DFT results

At the GGA-PBEsol level, the (001) CrNb2CN2 surface [Immm] (4.6 Å thick) shows a net magnetic moment μ of 0.43 μB per atom.
At the LDA level, P(O) (site 1 of 4) in AlTaO4 [C2/m] (substitution level 1/24) shows a total spin magnetic moment of the cell of 1 Bohr magnetons and a largest local magnetic moment (spin contribution) of 0.661 Bohr magnetons.